First-principles data

DFT-PBEsol gives InGa2Al2AsSb4 (space group C2) an energy of mixing ΔE_mix (reference states: Ga₃Al₂AsSb₄ and In₃Al₂AsSb₄, both in space group Imm2) of 5.091 meV per atom.